Calculated properties

a-Al2SiO5, reaction Si-O + HF → Si-F + H-O of one molecule with one Si-O bond, after reaction at a typical 1.63 Å bond between the Si under attack (4 O neighbors) and the leaving O (2 Si neighbors, bond angle 170°) by r2SCAN+rVV10 (remark: a learned potential made the glass; other bonds change too) => distance between the attacked Si and the leaving O 3.57 Å, distance from the molecule-derived F to the attacked Si site 1.66 Å, internuclear distance r from the transferred H to the F of the attacking molecule 1.49 Å, distance of the transferred hydrogen atom from the leaving oxygen atom 0.99 Å
decomposition of surface-bound CH3CCH to surface-bound CH3CC and hydrogen adatom on Co(0001) by rev-vdW-DF2 (remark: not checked against measurements) => reaction energy for separately adsorbed reactants and products 0.22 eV
gas-phase reaction ZnMe(OEt) → ZnHMe + MeCHO by transition-state theory on ωB97M(2)//PBE0-D3(BJ) (remark: not checked against measurements) => log10 k∞ (s⁻¹) at 200 °C -3.3, log10 k∞ (s⁻¹) at 300 °C -0.4, log10 k∞ (s⁻¹) at 400 °C 1.7
cubic indium monoarsenide (space group F-43m), Ge substitutional on As (GeAs) by HSE06 (remark: this method missed its lab check) => highest stable charge state 0.00 e, minimum stable charge state -1 e
alpha-diarsenic tritelluride, Si at an interstitial site (Si_i) by r2SCAN+rVV10 => Bader charge of the Si atom in charge state +2 0.88 e
HfO2 (space group Pca21), Au on Hf's site by DD-RSH-CAM (remark: spin-orbit coupling matters here, and is left out; less sure for a partly filled d or f shell) => (3-/2-) charge transition level above the VBM 4.24 eV, (3-/2-) charge transition level below the CBM 2.86 eV
In-Ga-O in the amorphous phase (In:Ga at. ratio 1:2), O atom (bonded to 3 Ga at 1.79 to 2.00 Å), quenched, defect-free, sample ID 2 by r2SCAN with semicore states (remark: such values missed their lab check; a learned potential made the glass) => NQCC C_Q for ¹⁷O 4.36 MHz
wurtzite GaN with Mg on 16.7% of the cation sites and Hf on 16.7% of the cation sites, (0001) film at -2% biaxial strain, one quasi-random Ga32Mg8Hf8N48 cell by r2SCAN (remark: not checked against measurements) => kt2 (electromechanical coupling) 3.1 %
amorphous TiO2 surface with an OH density of 4.1 nm⁻², reaction O-H* + HfCp2Me2 → O-Hf(C5H5)Me2* + CpH (HfCp2Me2 = bis(cyclopentadienyl)dimethylhafnium), surface cell area 1.46 nm², p = 10 Pa by transition-state theory on optB88-vdW//r2SCAN+rVV10 (remark: r2SCAN+rVV10 missed its lab check on sticking probabilities; one patch of a glass that a learned potential made; with estimated vibrations) => log10(k/s⁻¹) from the adsorbed state at 250 °C 2.1
H-terminated Si(111) (one H per surface Si atom), etch step (*Si)3SiCl + H2O(g) → (*Si)2SiCl(OH) + *SiH (H2O breaking the Si-Si back bond), cell area 1.15 nm² by r2SCAN+rVV10 (remark: its k-points omit Γ, so the gap may be too wide) => vacuum-referenced highest occupied eigenvalue of the slab prior to the step -5.26 eV, lowest unoccupied orbital energy of the initial slab on the absolute vacuum scale -3.83 eV
β-trisilicon tetranitride, S substitutional on N (SN), lowest-energy configuration for each charge state by HSE06 (remark: not checked against measurements) => shift of the defect formation energy on -1.5% hydrostatic volume change, q = -3, Fermi level pinned at the valence band maximum 38 meV, shift of the defect formation energy on +1.5% hydrostatic volume change, q = -3, Fermi level pinned at the valence band maximum -57 meV, change in defect formation energy at -2% biaxial strain in the (001) plane for charge state -3, with the Fermi level at the VBM -478 meV, change in defect formation energy at +2% biaxial strain in the (001) plane for charge state -3, with the Fermi level at the VBM 353 meV, formation energy at -1% strain under [100] uniaxial stress relative to the unstrained crystal, charge state -3, energetically most favourable orientation, Fermi level at the valence band maximum -125 meV, formation energy at +1% strain under [100] uniaxial stress relative to the unstrained crystal, charge state -3, energetically most favourable orientation, Fermi level at the valence band maximum -4 meV
the reaction SiBrCl2* → SiCl2* + Br* on Si-terminated C49-TiSi2(021) (axes a < c < b) by rev-vdW-DF2 (remark: not checked against measurements) => reaction energy for separately adsorbed reactants and products -0.71 eV
Al (space group Fm-3m), cleavage through a sheet of interstitial F in the (111) plane, 3.63 F per nm² or 1 per 4 primitive cells of the plane, neutral cell, cut between atomic planes 2.30 Å apart, with F in the crystal before cleaving by r2SCAN => q_Bader(F) -1.14 e, minimum F-Al distance 1.963 Å, expansion perpendicular to the sheet 0.31 Å
OH-terminated SiO2(101) (α-cristobalite, single silanols, 4.9 OH nm⁻²), etch step (*O)3SiF + HCl(g) + H2O(g) → (*O)2SiClF + *OH + H2O(g) (HCl breaking the Si-O back bond, with H2O as the proton's relay), cell area 1.63 nm² by rev-vdW-DF2//r2SCAN+rVV10 (remark: not checked against measurements; a better way to the gas may need less) => E_des of the gaseous product 0.55 eV
MoOI* dissociation to MoI* + O* over the hexagonal MoSi2(10-11) surface with Si termination by harmonic transition-state theory on optB88-vdW//rev-vdW-DF2 (remark: the same calculation in rev-vdW-DF2 missed its lab check on barriers) => log10(k_1/s⁻¹), forward step, T = 200 °C 7.6, log10(k_1/s⁻¹), forward step, T = 300 °C 8.5, log10(k_1/s⁻¹), forward step, T = 400 °C 9.2, log10(k_rev/s⁻¹) at 300 °C, per site at unit coverages 10.1
surface decomposition of SiHBr* to SiH* + Br* on the Si termination of tetragonal-phase WSi2(112) by harmonic transition-state theory on optB88-vdW//rev-vdW-DF2 (remark: the same calculation in rev-vdW-DF2 missed its lab check on barriers; the surface itself rearranges) => log10(k_1/s⁻¹), forward step, T = 200 °C 10.7, log10(k_1/s⁻¹), forward step, T = 300 °C 11.0, log10(k_1/s⁻¹), forward step, T = 400 °C 11.2
amorphous In-Zn oxide (In:Zn = 2:1), In atom (bonded to 5 O; 3.12 Å from the defect) at interstitial H (charge -1; as a hydroxyl; nearest metals Zn at 2.6 Å, In at 2.7 Å, In at 2.8 Å, Zn at 2.9 Å and In at 3.1 Å) by r2SCAN (remark: such values missed their lab check, which had only other elements; a learned potential made the glass; it may ionize in a larger cell; metals trap two of the electrons, and in HSE06 such forms are almost never as stable as charge +1) => ¹¹⁵In C_Q 205 MHz, electric field gradient asymmetry parameter 0.68
(Hf, C)-codoped AlN in the layered hexagonal structure (buckling fixed at zero, 4.17% cation and 4.17% anion substitution, respectively), 0 GPa, Al46Hf2C2N46 quasirandom supercell, single configuration by HSE06 on r2SCAN+rVV10 geometries (remark: not checked against measurements) => VBO vs. wurtzite phase, anion-site alignment 0.83 eV, shift of the conduction band minimum from its wurtzite-phase value, referenced to the anions 0.46 eV
cubic yttrium sesquioxide (space group Ia-3), F substitutional on O (FO), lowest-energy configuration for each charge state by r2SCAN (remark: not checked against measurements) => (-/+) charge transition level above the VBM 4.31 eV, dε(+1/-1)/dP, referenced to the VBM 16 meV/GPa, pressure coefficient of E_C − ε(+1/-1) 11 meV/GPa
single Mn atom on free-standing graphene with a single C vacancy (biaxial tension, 6%), at its final position after adsorption by r2SCAN+rVV10 (remark: this method missed its lab check) => out-of-plane distance from the center plane of the sheet 0.77 Å
B at the symmetric (11-24)[1-100] tilt GB in Ru (hcp), solute in interstitial positions, 3.1 per nm² of boundary area by LAK + Landauer transport (remark: the same calculation in r2SCAN missed its lab check on pure metals' clean boundaries; may not be converged) => solute-induced increase in specific grain boundary resistance -0.051 fΩ m², AR 0.698 fΩ m², average probability of electron reflection 55.2 %, Landauer conductance per unit cross-sectional area 0.7912 ×10¹⁵ S/m²
Ca–Pt pair (neutral atoms, isolated), lowest state found, E(AB) − E(A) − E(B) by scalar-relativistic Hartree-Fock (remark: not checked against measurements) => pair interaction energy at an interatomic distance of 0.7 Å 680.5 eV, pair interaction energy at an interatomic distance of 0.8 Å 399.2 eV, pair interaction energy at an interatomic distance of 0.9 Å 240.6 eV
tungsten monocarbide (space group P-6m2), random distribution of O on the C sublattice, concentration 12% on the carbon sublattice, 5.9 per 100 sites overall by r2SCAN on PBEsol geometries => rough proportion of the projected density of states (PDOS) at the Fermi energy due to tungsten 97 %, rough proportion of the projected density of states (PDOS) at the Fermi energy due to carbon 1 %, rough proportion of the projected density of states (PDOS) at the Fermi energy due to oxygen 2 %
Sc,F-codoped monoclinic HfO2 (P21/c) with Sc on 6.25% of cation sites and F on 3.12% of anion sites, 0 GPa, Hf30Sc2O62F2 quasirandom supercell, single configuration by PBEsol (remark: not checked against measurements) => shortest pseudocubic lattice parameter 5.102 Å, second-longest pseudocubic lattice parameter 5.168 Å, length of the longest pseudocubic cell edge 5.275 Å